compound; system; theory; remark; result
an isolated pair of neutral Sr and Ir atoms; lowest electronic state found, relative to the separate atoms; scalar-relativistic ωB97M-V; "not checked against measurements; lacks spin-orbit coupling, which matters here"; "interaction energy (1.1 Å apart) 142.3 eV; interaction energy (1.2 Å apart) 88.08 eV; interaction energy (1.3 Å apart) 54.21 eV; interaction energy (1.4 Å apart) 32.78 eV; interaction energy (1.5 Å apart) 19.19 eV; interaction energy (1.6 Å apart) 10.67 eV"
Cr + Os system (two neutral atoms in free space); lowest electronic state found, relative to the separate atoms; scalar-relativistic r2SCAN; "not checked against measurements; lacks spin-orbit coupling, which matters here"; "interaction energy (1.6 Å apart) 1.357 eV; interaction energy (1.8 Å apart) -1.413 eV; interaction energy (2 Å apart) -2.091 eV"
B + Si system (two neutral atoms in free space); lowest electronic state found, relative to the separate atoms; scalar-relativistic Hartree-Fock; not checked against measurements; "interaction energy (0.3 Å apart) 800.3 eV; interaction energy (0.35 Å apart) 566.2 eV; interaction energy (0.4 Å apart) 406.8 eV; interaction energy (0.45 Å apart) 297.1 eV; interaction energy (0.5 Å apart) 220.8 eV; interaction energy (0.6 Å apart) 128.8 eV"
an isolated pair of neutral In and Hg atoms; lowest electronic state found, relative to the separate atoms; scalar-relativistic Hartree-Fock; not checked against measurements; "interaction energy (0.4 Å apart) 8572.5 eV; interaction energy (0.45 Å apart) 5986.7 eV; interaction energy (0.5 Å apart) 4328.6 eV; interaction energy (0.6 Å apart) 2428.0 eV; interaction energy (0.7 Å apart) 1409.1 eV; interaction energy (0.8 Å apart) 840.6 eV"
Cl + Ba system (two neutral atoms in free space); lowest electronic state found, relative to the separate atoms; scalar-relativistic PBE0; not checked against measurements; "interaction energy (0.6 Å apart) 957.1 eV; interaction energy (0.7 Å apart) 579.1 eV; interaction energy (0.8 Å apart) 376.5 eV; interaction energy (0.9 Å apart) 255.0 eV; interaction energy (1 Å apart) 175.7 eV; interaction energy (1.1 Å apart) 121.5 eV"
Mg + Ru system (two neutral atoms in free space); lowest electronic state found, relative to the separate atoms; scalar-relativistic CCSD(T); not checked against measurements; "interaction energy (1.3 Å apart) 24.19 eV; interaction energy (1.4 Å apart) 15.97 eV; interaction energy (1.5 Å apart) 10.27 eV; interaction energy (1.6 Å apart) 6.566 eV; interaction energy (1.8 Å apart) 2.417 eV; interaction energy (2.2 Å apart) -0.186 eV"
an isolated pair of neutral P and Au atoms; lowest electronic state found, relative to the separate atoms; scalar-relativistic r2SCAN; not checked against measurements; "interaction energy (0.6 Å apart) 935.7 eV; interaction energy (0.7 Å apart) 556.8 eV; interaction energy (0.8 Å apart) 343.1 eV; interaction energy (0.9 Å apart) 211.1 eV; interaction energy (1 Å apart) 130.0 eV; interaction energy (1.1 Å apart) 80.07 eV"
isolated system of two neutral tellurium atoms; lowest electronic state found, relative to the separate atoms; scalar-relativistic CCSD(T); not checked against measurements; "interaction energy (0.9 Å apart) 500.0 eV; interaction energy (1 Å apart) 318.6 eV; interaction energy (1.1 Å apart) 206.4 eV; interaction energy (1.2 Å apart) 136.6 eV; interaction energy (1.3 Å apart) 91.98 eV; interaction energy (1.4 Å apart) 62.44 eV"
Na + S system (two neutral atoms in free space); lowest electronic state found, relative to the separate atoms; scalar-relativistic LDA; not checked against measurements; "interaction energy (0.4 Å apart) 843.7 eV; interaction energy (0.45 Å apart) 645.6 eV; interaction energy (0.5 Å apart) 497.5 eV; interaction energy (0.6 Å apart) 280.2 eV; interaction energy (0.7 Å apart) 161.4 eV; interaction energy (0.8 Å apart) 97.13 eV"
Ti + Mo system (two neutral atoms in free space); lowest electronic state found, relative to the separate atoms; scalar-relativistic ωB97M-V; not checked against measurements; "interaction energy (0.6 Å apart) 895.4 eV; interaction energy (0.7 Å apart) 523.9 eV; interaction energy (0.8 Å apart) 299.7 eV; interaction energy (0.9 Å apart) 173.3 eV; interaction energy (1 Å apart) 101.9 eV; interaction energy (1.1 Å apart) 60.09 eV"
Al + Hf system (two neutral atoms in free space); lowest electronic state found, relative to the separate atoms; scalar-relativistic LDA; "not checked against measurements; lacks spin-orbit coupling, which matters here"; "interaction energy (1.5 Å apart) 12.59 eV; interaction energy (1.6 Å apart) 7.956 eV; interaction energy (1.8 Å apart) 2.604 eV; interaction energy (2 Å apart) -0.023 eV; interaction energy (2.2 Å apart) -1.540 eV; interaction energy (2.4 Å apart) -2.358 eV"
N + Au system (two neutral atoms in free space); lowest electronic state found, relative to the separate atoms; scalar-relativistic r2SCAN; not checked against measurements; interaction energy (1.8 Å apart) -2.266 eV